DFT results

| Crystal | System | Theory | Remark | Minimum Zn-F distance between adsorbate Zn and surface F [Å] | Largest Δd(Zn-C) on adsorption [Å] | Largest change in C-C bond length on adsorption [Å] |
|---|---|---|---|---|---|---|
| ZnEt2 adsorbed on fluorinated rutile TiO2(110), with 5.2 terminal F and 5.2 bridging F per nm² | undissociated, 0.87 molecules/nm² | r2SCAN+rVV10 | the program warned about an electronic state; the gap nearly closes, so it's sensitive to the cell and method; the surface is metastable, as it has a lower form; at best metastable, as a reacted form is lower in r2SCAN+rVV10 | 2.02 | 0.099 | -0.029 |